First-principles data

We ran PBEsol ΔSCF on r2SCAN geometries on an aluminum interstitial (Al_{i}) in α-Al2O3 (R-3c, no. 167) (charge +3, atom: Al with 6 O at 1.85 Å and 2 Al at 2.31 Å, part of the defect) (remark: such values missed their lab check, which had only other elements) and found that its binding-energy shift of the Al 2p photoemission peak from its position in the defect-free material is 1.38 eV.